rVV10 run on ZrIr2SSe5 (Cm) (remark: without LO-TO splitting) finished: ω_max(Γ) = 311 1/cm
DFT-PBEsol run on AuPd3W2 (Pmm2, No. 25), uniaxially strained by +2.4% along [001], zero transverse strain (remark: without LO-TO splitting) finished: ω_max(Γ) = 206 1/cm
PET-OMAD-S+D3(BJ) (machine-learned potential) run on ordered BeS0.5Se0.5 (I-42d, No. 122) (remark: without LO-TO splitting) finished: ω_max(Γ) = 644 1/cm
DFT (r2SCAN) run on Cd3Hg3S2Se4 (P-3m1, No. 164) (remark: without LO-TO splitting) finished: ω_max(Γ) = 256 1/cm